Calculated properties

r²SCAN run on Ag2GaAl in R3m finished: DOS at E_F = 0.29 per eV per atom
r²SCAN run on Ca2Ni3Si5 in Ibam finished: imaginary part of the interband dielectric function at 3 eV = 12, imaginary part of the interband dielectric function at 5 eV = 9.1
r2SCAN+rVV10 run on trigonal rubidium potassium tin arsenide RbKSn2As2 in P3m1, no. 156 finished: mean atoms-in-molecules (AIM) charge on Rb = 0.72 e, mean atoms-in-molecules (AIM) charge on K = 0.75 e, mean atoms-in-molecules (AIM) charge on Sn = 0.25 e, mean atoms-in-molecules (AIM) charge on As = -0.99 e
r²SCAN run on orthorhombic Cl1 O4 Y3 in Cmcm, no. 63 finished: 4d-projected electron count per Y site in the occupied bands = 1.2, band center ε_4d − E_VBM of occupied Y states = -2.02 eV, 2p-projected electron count per O site in the occupied bands = 4.9, band center ε_2p − E_VBM of occupied O states = -1.43 eV, 3p-projected electron count per Cl site in the occupied bands = 5.5, band center ε_3p − E_VBM of occupied Cl states = -2.22 eV